Simulation summary

## aluminum vanadium oxide AlVO$_3$ (P-1)
r2SCAN+U results
isochoric specific heat capacity (298 K): 0.687 J/g·K

## Zr$_2$CN (P4/mmm)
DFT-r2SCAN results
T$_c$ (μ* = 0.10): 4.2 K
T$_c$ (μ* = 0.16): 1.1 K